Simulation summary

| Crystal | Symmetry | Functional | Density [g/cm³] | Cohesive energy [eV/atom] | experimental value |
|---|---|---|---|---|---|
| monoclinic FeTlS2 | #9 | DFT-r2SCAN | 5.44 | 3.72 | FeTlS2 (raguinite): density = 6.33 g/cm³ (from X-ray cell) |